| crystal | symmetry | system | method | volume [Å³/atom] |
|---|---|---|---|---|
| HfZrO4 | P-4m2 | +3% biaxial strain in the (001) plane | DFT (PBE) | 12.0 |